Computed values

BaRh2Si9 (space group C2/c) / r2SCAN shifted to the HSE06 gap / n_b(589 nm): 6.19 / 589 nm refractive index for polarization 13° off the c-axis: 5.09 / refractive index for 589 nm light polarised at an angle of 14° to the a-axis: 5.40
ordered Na1.5Li0.5NpO3 (space group P-1) / r2SCAN shifted to the HSE06 gap / refractive index for 589 nm light polarised at an angle of 20° to the a-axis: 1.80 / refractive index at 589 nm in a direction 7° from the b axis: 1.96 / 589 nm refractive index for polarization 35° off the c-axis: 1.99
Li4Sc3PuSe8 (space group R-3m) / r2SCAN shifted to the HSE06 gap / refractive index at 589 nm (E ⊥ c): 2.87 / n (E ∥ c, λ = 589 nm): 2.58
Li4Mn(BO3)2 (space group Pnnm) / r2SCAN+U shifted to the HSE06 gap / refractive index at 589 nm for light polarized along a: 1.69 / n_b(589 nm): 1.67 / n (E ∥ c, λ = 589 nm): 1.62
MnSbO4 (space group Cmmm) / r2SCAN+U+rVV10 shifted to the HSE06 gap / refractive index at 589 nm for light polarized along a: 2.09 / n_b(589 nm): 1.97 / n (E ∥ c, λ = 589 nm): 2.24
ordered Na1.5Li0.5HfO3 (space group C2/m) / r2SCAN shifted to the HSE06 gap / index of refraction at 589 nm for light polarized perpendicular to the ab-plane: 1.79 / n_b(589 nm): 1.86 / refractive index at 589 nm for light polarized along a: 1.86
Cs2CaAg2(SCN)6·2H2O (space group P2_1/c) / r2SCAN+rVV10 shifted to the HSE06 gap / refractive index for 589 nm light polarised at an angle of 34° to the a-axis: 1.73 / 589 nm refractive index for polarization 30° off the c-axis: 1.92 / n_b(589 nm): 2.01
Ag2HfAs2O6 (space group C2/m) / r2SCAN shifted to the HSE06 gap / n_b(589 nm): 1.98 / refractive index for 589 nm light polarised at an angle of 37° to the a-axis: 2.06 / 589 nm refractive index for polarization 52° off the c-axis: 2.10
BaPdO3 (space group R-3m) / r2SCAN shifted to the HSE06 gap / refractive index at 589 nm (E ⊥ c): 2.80 / n (E ∥ c, λ = 589 nm): 2.96
MoP2O7 (space group C2/c) / r2SCAN+U shifted to the HSE06 gap / refractive index for 589 nm light polarised at an angle of 15° to the a-axis: 1.89 / n_b(589 nm): 1.93 / 589 nm refractive index for polarization 37° off the c-axis: 1.94
potassium lithium neptunium sulfide (K2LiNp3S8) (space group P1) / r2SCAN+rVV10 shifted to the HSE06 gap / refractive index for 589 nm light polarised at an angle of 41° to the a-axis: 2.15 / 589 nm refractive index for polarization 48° off the c-axis: 2.25 / refractive index at 589 nm in a direction 60° from the b axis: 2.80
manganese vanadium oxide (Mn5VO12) (space group C2/m) / r2SCAN+U+rVV10 shifted to the HSE06 gap / index of refraction at 589 nm for light polarized perpendicular to the ab-plane: 2.15 / refractive index at 589 nm for light polarized along a: 2.76 / n_b(589 nm): 2.77
radium gadolinium molybdenum oxide (Ra2GdMoO6) (space group I4/mmm) / r2SCAN+U shifted to the HSE06 gap / refractive index at 589 nm (E ⊥ c): 2.30 / n (E ∥ c, λ = 589 nm): 2.35
sodium cobalt manganese oxide (Na3Co2MnO6) (space group C2/m) / r2SCAN+U shifted to the HSE06 gap / 589 nm refractive index for polarization 8° off the c-axis: 1.97 / refractive index for 589 nm light polarised at an angle of 13° to the a-axis: 2.22 / refractive index at 589 nm in a direction 7° from the b axis: 2.26
Tl2HgSiF6 (space group C2/m) / r2SCAN shifted to the HSE06 gap with spin–orbit coupling / index of refraction at 589 nm for light polarized perpendicular to the ab-plane: 1.87 / n_b(589 nm): 2.02 / refractive index at 589 nm for light polarized along a: 2.09
FrCu2Cl6 (space group C2/m) / r2SCAN+rVV10 shifted to the HSE06 gap / 589 nm refractive index for polarization 41° off the c-axis: 2.21 / refractive index for 589 nm light polarised at an angle of 48° to the a-axis: 2.30 / n_b(589 nm): 1.76
La6ReO12 (space group R-3) / r2SCAN shifted to the HSE06 gap / refractive index at 589 nm (E ⊥ c): 2.14 / n (E ∥ c, λ = 589 nm): 2.09
cesium ruthenium selenide (CsRuSe2) (space group C2/c) / r2SCAN+rVV10 shifted to the HSE06 gap / refractive index for 589 nm light polarised at an angle of 33° to the a-axis: 2.78 / n_b(589 nm): 2.79 / 589 nm refractive index for polarization 12° off the c-axis: 4.01
PbVF6 (space group P-1) / r2SCAN+U shifted to the HSE06 gap / refractive index (589 nm, nearly ⊥ bc plane): 1.68 / refractive index at 589 nm in a direction 40° from the b axis: 1.72 / 589 nm refractive index for polarization 44° off the c-axis: 1.73
strontium tungsten nitride (Sr3WN4) (space group C2/c) / r2SCAN shifted to the HSE06 gap / n (E ∥ c, λ = 589 nm): 2.29 / refractive index along a* (λ = 589 nm): 2.29 / n_b(589 nm): 2.32
C24H20Br2O6 (space group P-1) / r2SCAN+rVV10 shifted to the HSE06 gap / 589 nm refractive index for polarization 37° off the c-axis: 1.70 / refractive index at 589 nm in a direction 40° from the b axis: 2.04 / refractive index for 589 nm light polarised at an angle of 33° to the a-axis: 2.17
rubidium thallium chloride (Rb4TlCl5) (space group I4/m) / r2SCAN+rVV10 shifted to the HSE06 gap / refractive index at 589 nm (E ⊥ c): 1.68 / n (E ∥ c, λ = 589 nm): 1.70
C10H15Cl (space group P-1) / r2SCAN+rVV10 shifted to the HSE06 gap / refractive index at 589 nm in a direction 10° from the b axis: 1.66 / 589 nm refractive index for polarization 27° off the c-axis: 1.66 / refractive index for 589 nm light polarised at an angle of 33° to the a-axis: 1.72
ZrV2Se4 (space group Cm) / r2SCAN shifted to the HSE06 gap / refractive index for 589 nm light polarised at an angle of 51° to the a-axis: 3.28 / refractive index at 589 nm in a direction 3° from the b axis: 3.38 / 589 nm refractive index for polarization 24° off the c-axis: 4.02
beta-Ni2As2O7 / r2SCAN+U shifted to the HSE06 gap / 589 nm refractive index for polarization 27° off the c-axis: 1.87 / refractive index for 589 nm light polarised at an angle of 39° to the a-axis: 1.88 / n_b(589 nm): 1.89
rubidium neptunium oxide (RbNpO4) (space group P2_1/c) / r2SCAN shifted to the HSE06 gap with spin–orbit coupling / refractive index for 589 nm light polarised at an angle of 24° to the a-axis: 2.01 / n_b(589 nm): 2.04 / 589 nm refractive index for polarization 25° off the c-axis: 2.11
CoAlW2O8 (space group P-1) / r2SCAN+U shifted to the HSE06 gap / refractive index at 589 nm in a direction 35° from the b axis: 2.38 / 589 nm refractive index for polarization 46° off the c-axis: 2.50 / refractive index for 589 nm light polarised at an angle of 31° to the a-axis: 2.53
PuOF2 (space group C2/c) / r2SCAN shifted to the HSE06 gap / refractive index (589 nm, nearly ⊥ bc plane): 1.74 / n_b(589 nm): 2.04 / 589 nm refractive index for polarization 6° off the c-axis: 2.24
C15H7FO2 (space group P-1) / r2SCAN+rVV10 shifted to the HSE06 gap / refractive index for 589 nm light polarised at an angle of 21° to the a-axis: 1.56 / 589 nm refractive index for polarization 16° off the c-axis: 2.26 / refractive index at 589 nm in a direction 33° from the b axis: 2.46
potassium thallium manganese oxide (K2Tl2MnO6) (space group C2/m) / r2SCAN shifted to the HSE06 gap / index of refraction at 589 nm for light polarized perpendicular to the ab-plane: 2.03 / refractive index at 589 nm for light polarized along a: 2.40 / n_b(589 nm): 2.43
Cs2HgGeS4 (space group C2) / r2SCAN+rVV10 shifted to the HSE06 gap / n_b(589 nm): 2.16 / refractive index for 589 nm light polarised at an angle of 15° to the a-axis: 2.24 / 589 nm refractive index for polarization 26° off the c-axis: 2.42
YWB4 (space group Pbam) / r2SCAN shifted to the HSE06 gap / refractive index at 589 nm for light polarized along a: 3.51 / n_b(589 nm): 4.05 / n (E ∥ c, λ = 589 nm): 3.76